{"compound": "As1 Ga4 Sb3", "space_group": "P4̄3m, #215", "method": "DFT (LDA)", "volume [Å³/atom]": 26.3}
{"compound": "Ag1 Cl6 Cs1 Rb1 Sb1", "space_group": "F4̄3m, #216", "method": "PET-OMAD-S+D3(BJ) (machine-learned potential)", "bulk modulus [GPa]": 33}